First-principles data

compound; space group; case; theory; remark; calculated bandgap [eV]
Ti2Au2AlTl; P-4m2; -; PBEsol; -; 0.48
Ti7Mn2; C2/m; -0.8% biaxial strain parallel to (001); vdW-DF-C09; -; 0.00
Mn3WO6; R-3; uniaxial strain ε = -1.5% along [11-20]; LDA+U+SOC; not the ground state; 1.24
ordered Hf0.5Zr0.5Mo2O8; Pm; +1.6% biaxial (001) strain at constant perpendicular cell length; PBEsol; -; 3.28